| Crystal | Symmetry | System | Theory | Mean atomic volume [Å^3/atom] |
|---|---|---|---|---|
| ZrVB4 | Immm | - | PET-OMat-S (machine-learned potential) | 9 |
| rubidium indium oxide RbInO2 | R-3m, no. 166 | +1.5% [0001] uniaxial strain | BEEF-vdW | 17 |
| Bi2Sc6SbS3 | C2/m, no. 12 | - | MACE-MPA-0 (machine-learned potential) | 22 |
| Cd5MgS4Se2 | Pmm2 | - | SevenNet-0 (machine-learned potential) | 27 |